Computed values

Crystal & Space group & Theory & Shear modulus [GPa] & Young's modulus [GPa] & measured \\
\hline
AgSn2Te3 & P-3m1, trigonal & DFT-r2SCAN & 18 & 49 & - \\
K2Sn3O7 & Pnma, orthorhombic & DFT-r2SCAN & 47 & 122 & - \\
Ti2Ta2C3 & C2/m, monoclinic & DFT-r2SCAN & 149 & 368 & - \\
gadolinium(III) oxide (Gd2O3) & Ia-3, cubic & DFT-r2SCAN & 59 & 155 & shear modulus 55 GPa (cubic, 293 K), Young's modulus 124 GPa (293 K) \\
MgSiAsP & I2_12_12_1, orthorhombic & DFT-r2SCAN & 35 & 90 & - \\
Ba4SI3 & R-3m, rhombohedral & r2SCAN+rVV10 & 15 & 39 & - \\
orthorhombic Y2TiO5 & Pnma & r2SCAN+rVV10 & 72 & 187 & - \\
Fe2CoPt4Cu & P4mm, tetragonal & DFT-r2SCAN & 87 & 232 & - \\
Na2ZnGeO4 & Pc, monoclinic & r2SCAN+rVV10 & 28 & 76 & - \\
AuCrTe2 & R3m & DFT-r2SCAN & 20 & 55 & - \\
Mn3Fe3Ga2 & P-6m2 & DFT-r2SCAN & 36 & 95 & - \\
double perovskite La2ZnIrO6 & - & DFT-r2SCAN & 50 & 136 & - \\
Ti3Te2 & I4/mmm, tetragonal & r2SCAN+D4 & 30 & 74 & - \\
Nd4Ni3MnO12 & P-1 & r2SCAN+U & 83 & 214 & - \\
silicon monoselenide (SiSe) & Pnma, orthorhombic & r2SCAN+D4 & 18 & 43 & - \\
ZrCu3Si2 & C2/m, monoclinic & r2SCAN+rVV10 & 69 & 180 & - \\
Hf2Ge & I4/mcm, tetragonal & DFT-r2SCAN & 102 & 247 & - \\
KSr8 & I4/mmm, tetragonal & DFT-r2SCAN & 5 & 13 & - \\
Zr2Mo2C3 & C2/m, monoclinic & DFT-r2SCAN & 115.2 & 294 & - \\
Cu2SiTe3 & Imm2, orthorhombic & DFT-r2SCAN & 28 & 72 & - \\
Zr2InN MAX phase & - & DFT-r2SCAN & 86 & 216 & - \\
SrSi2O5 & C2/c, monoclinic & DFT-r2SCAN & 36 & 91 & - \\
Zr8N5 & P-4m2, tetragonal & DFT-r2SCAN & 86 & 224 & - \\
Pd14GaSi & P4/mmm, tetragonal & DFT-r2SCAN & 32 & 92 & - \\
V4WCr & Cmmm, orthorhombic & DFT-r2SCAN & 71 & 187 & - \\
SrTeO3 & R-3 & DFT-r2SCAN & 14 & 37 & - \\
Bi2Ge3S6 & R3m, rhombohedral & r2SCAN+rVV10 & 19 & 47 & - \\
CaCd2Te3 & Cc, monoclinic & r2SCAN+rVV10 & 7 & 21 & - \\
Pd4Se & P-42_1c, tetragonal & DFT-r2SCAN & 39 & 108 & - \\
V2B & I4/m, tetragonal & DFT-r2SCAN & 187 & 449 & - \\
γ-germanium(IV) nitride & Fd-3m, cubic & DFT-r2SCAN & 182 & 438 & shear modulus 141 GPa (γ, spinel, nanoindentation) \\
Li4HgBi3 & P4/mmm, tetragonal & r2SCAN+rVV10 & 13 & 34 & - \\